Computed values

[PBEsol] tetragonal Zr-Ru-Co-Ga compound ZrRuCoGa in P4/nmm, No. 129: net moment = 0.04 μB per atom
[DSH] rhombohedral magnesium aluminum vanadium oxide Mg2AlVO6 in R3, No. 146: theoretical band gap = 4.72 eV
[r²SCAN] tetragonal scandium silver oxide ScAg2O4 in I41/a, No. 88, uniaxial [001] strain of -0.75% (remark: doubtful: the average over energy may be far from the value at the Fermi level itself, and can even change the other way): density of states within about 0.4 eV of the Fermi level = 0.503 states/eV per atom
[PBEsol] monoclinic AsBiCuK4Li in Cm, No. 8 (remark: doubtful): hole mass (harmonic mean over directions) = 1.591 m_e
[r²SCAN] rhombohedral lanthanum yttrium hafnium oxide LaY3Hf4O14 in R-3m, No. 166, biaxial ε∥ = -0.5%, (0001) plane: volume = 13.1 Å³ per atom
[r²SCAN] orthorhombic aluminum indium antimonide AlIn2Sb3 in Imm2, No. 44, uniaxial [100] strain of -2%: volume = 26.3 Å³ per atom
[r²SCAN] Ga2AlB2N5 in R3m, at 9 GPa: lattice constant a = 2.905 Å, lattice constant c = 35.77 Å, density = 4.917 g/cm³, mean distance to the nearest neighbour = 1.680 Å, shortest distance from N to its first shell of neighbours = 1.489 Å, longest distance from N to its first shell of neighbours = 1.911 Å
[PBEsol] tetragonal Ag2LiSbSe4 in P-42m, No. 111: mean electron mass = 0.67 electron masses
[r²SCAN] monoclinic ordered Cs0.4Na0.6Br in C2/m, No. 12: volume = 35.0 Å³ per atom
[SevenNet-l3i5 (machine-learned potential)] tetragonal lutetium iron cobalt carbide LuFe2CoC in P4/mmm, No. 123, same cell size and shape as ScFe2CoC: bulk modulus = 222 GPa
[EAM (force field)] orthorhombic Pt-Au-Cu compound PtAu2Cu4 in Cmmm, No. 65 (remark: doubtful: it relaxed to a cell whose proportions differ from the given one's by over 8%): lowest optical phonon at the zone centre (negative if imaginary) = -33.95 cm⁻¹
[r2SCAN+D3(BJ)] triclinic C6H22Br4N2Sn in P-1, No. 2, under an applied pressure of 4 GPa: mean electron mass = 1.11 electron masses
[HSE06] trigonal rubidium potassium niobium oxide Rb2KNb3O9 in P3m1, No. 156, under an applied pressure of 12 GPa: theoretical smallest direct gap = 3.709 eV, median energy of the optical transitions = 9.214 eV
[r²SCAN] monoclinic BeCu2GeS4 in C2, No. 5: volume = 17.1 Å³ per atom
[r²SCAN] monoclinic CaO8P2Ti in C2/m, No. 12, biaxial ε∥ = +1.2%, (100) plane: lattice constant a = 7.923 Å, lattice constant b = 5.293 Å, lattice constant c = 7.090 Å, density = 3.105 g/cm³, mean distance to the nearest neighbour = 1.628 Å, shortest distance from P to its first shell of neighbours = 1.499 Å
[r²SCAN] monoclinic AgHg2InS2Se2 in Cm, No. 8: energy of formation = -0.38 eV per atom